Calculated properties

| compound | case | theory | remark | result |
|---|---|---|---|---|
| ZB GaAs | silicon–tellurium complex (Si_As–Te_As), charge 0 | r²SCAN | such values missed their lab check; one k-point can split like atoms by about 0.3 eV | initial-state As 3d BE shift vs. the perfect crystal (avg. of 2 atoms, 4.5 Å from defect center) -0.08 eV; initial-state As 3d BE shift vs. the perfect crystal (avg. of 4 atoms, 5.3 Å from defect center) -0.10 eV; As 3d E_B(defective) − E_B(pristine) in the initial-state picture for an atom 6.0 Å from the defect centre -0.12 eV |
| zinc-blende AlAs | substitutional selenium impurity at the arsenic site (Se_As), charge +1 | r²SCAN | such values missed their lab check; one k-point can split like atoms by about 0.3 eV | initial-state As 3d BE shift vs. the perfect crystal (avg. of 12 atoms, 4.0 Å from defect center) 0.36 eV |